Computed values

With HSE06@PBE, we obtain for the (11-20) surface of Li2NbBiO6 [R-3] (5.2 Å film) an electron affinity of 5.28 eV.

With DFT (PBE), we obtain for C4N4Ta3VZr4 [P3m1, no. 156] a mean density of states in a window of roughly ±0.4 eV centred on E_F of 0.601 states/eV per atom and a spin polarization P close to the Fermi level of 5.75 %.

Calculations on the (1 1 0) face of Cu-Co-Al compound CuCoAl2 [P4/mmm, no. 123] (film 8.0 angstroms in thickness) with DFT-LDA yield a calculated band-gap energy of 0.00 eV.

With SCAN, we obtain for the (11-20) surface of Ga2AlPAs2 [P3m1] (8.0 Å film) an electron affinity of 4.06 eV.

With DFT (PBE), we obtain for v_N^{0} in ordered Al0.5Ga0.5N [R-3m, no. 166] (28-atom simulation cell) an average outward movement of the atoms coordinating the defect site of 0.004 angstrom and a maximum displacement of a host atom from its unrelaxed position of 0.125 angstrom.

Calculations on the Ag-In compound AgIn [P-6m2, no. 187] with DFT (PBE) yield a unit-cell parameter a of 3.241 angstrom and a unit-cell parameter c of 4.688 angstrom.

With DFT (PBEsol), we obtain for the (1 1 0) face of Sc-Zr-Ga compound ScZrGa2 [Pmmm, no. 47] (film 9.6 angstroms in thickness) a surface formation energy of 1.44 J m⁻².

Calculations on Au_Ni (site 2 of 2) in δ-dinickel silicide (with 12.5% gold) with DFT (PBE) yield a mean density of states in a window of roughly ±0.4 eV centred on E_F of 0.426 states/eV per atom.

Calculations on Mn_Cd (next to 1 Se and 3 Te) in Cd2HgSeTe2 [P3m1, no. 156] (1/8 substitution) with DFT-LDA (remark: doubtful: the moment doesn't fit the electron count, so bands are partly filled on this k-mesh) yield a total magnetization of the cell of 4.889 Bohr magnetons and a maximum atom-resolved spin moment of 4.610 Bohr magnetons.

With DFT-LDA, we obtain for the (100) surface of HfO2 [P42/nmc] (7.2 Å film) an ionization potential (IP) of 6.27 eV.

Calculations on ordered Hf0.5ZrTi0.5S3O [C2, no. 5] with DFT (PBEsol) yield a mean separation ⟨d⟩ between oxygen and its 3 closest neighbors of 2.317 angstrom and a mean separation ⟨d⟩ between sulfur and its 3 closest neighbors of 2.500 angstrom.

With WC, we obtain for S-phase Al2CuMg a calculated band-gap energy of 0.00 eV.

With PBE+D3(BJ), we obtain for P substituting for S (next to 3 Mo) in WMoS4 [P-6m2] (6.25% P) a unit-cell parameter a of 3.160 angstrom, a unit-cell parameter c of 11.90 angstrom, a mean distance between the dopant and its 3 nearest neighbours of 2.412 angstrom and a relative change in volume per atom of -0.993 %.

With DFT (PBEsol), we obtain for a neutral Ge-on-Zr antisite in Zr2GeSiO8 [P-4m2] (24-atom cell, from the pure elements) (remark: doubtful) a defect formation enthalpy ΔH_f of 6.00 eV.

Calculations on the (0 1 0) face of demicheleite-(I) (bismuth thioiodide) (film 8.3 angstroms in thickness) with r2SCAN meta-GGA yield an ionization potential (IP) of 6.29 eV. In the lab, BiSI (Pnma) shows an ionisation energy of 6.1 eV (approximate; BiOI contamination observed on sample surface).

With PBE+D3(BJ), we obtain for a sheet of AgF2 [P21/c] (1 layer) an energy of cleavage of 0.53 J m⁻².

With DFT (PBEsol), we obtain for PbSSeSn(11-20) surface [R3m, no. 160] (film 8.4 angstroms in thickness) a calculated band-gap energy of 0.95 eV.

Calculations on Sn_Ga in ordered Ga0.75Al0.25N [P-43m, no. 215] (with 8.33% tin) with HSE06 hybrid DFT (remark: doubtful) yield a total magnetization of the cell of 0.000 Bohr magnetons and a maximum atom-resolved spin moment of 0.000 Bohr magnetons.

Calculations on As_S (next to 3 Cd and 1 Zn) in Cd2S2SeZn [P3m1, no. 156] (with 12.5% arsenic) with RPBE (remark: doubtful: the moment doesn't fit the electron count, so bands are partly filled on this k-mesh) yield a total magnetization of the cell of 0.778 Bohr magnetons and a maximum atom-resolved spin moment of 0.406 Bohr magnetons.

Calculations on Cu2O [P42/nnm] (under -1.5% of biaxial strain in the (001) plane) with HSE06 hybrid DFT yield a calculated largest energy gap near the Fermi level of 2.051 eV and a calculated E_LUMO − E_HOMO of 2.051 eV. As measured, unstrained Cu2O (phase not stated) has a band gap of 2.1 eV (298 K, from conductivity slope or optical absorption edge, not stated which).

With PET-OMAD-S (machine-learned potential), we obtain for the (1 1 0) face of palladium (Pd) (film 11.0 angstroms in thickness) a surface formation energy of 1.91 J m⁻². Measurements on Pd (fcc, Fm-3m) find a mean surface energy of 2.1 J/m².

With DFT (PBEsol), we obtain for LiAgF2 [P4/mmm] a volume of 11.5 Å3/atom.

With DFT (PBEsol), we obtain for Ge2Mg6Si [Immm, no. 71] a unit-cell parameter a of 4.491 angstrom, a lattice parameter b of 6.345 angstrom and a unit-cell parameter c of 13.46 angstrom.

With r2SCAN+D3(BJ), we obtain for a neutral Mo vacancy (next to 3 S and 3 Se) in Mo2S2SeTe [P3m1] (24-atom cell, from the pure elements) a defect formation enthalpy ΔH_f of 5.95 eV.